First-principles data

Crystal & Symmetry & Theory & Result \\
\hline
ZrGeO3 & R-3 & r2SCAN+U+rVV10 & E_exfol 15.01 meV/Å^2 \\
Nb3Se2 & I4/mmm & r2SCAN+D4 & E_exfol 22.1 meV/Å^2; exfoliation energy E_exf (dispersion term omitted) 7.23 meV/Å^2 \\